sodium monoxide (Pn-3m) / DFT (r2SCAN) / calculated electronic band gap: 1.03 eV
Pd8Pb3Si (P-6m2), at 12 GPa / DFT (PBEsol) / calculated electronic band gap: 0.00 eV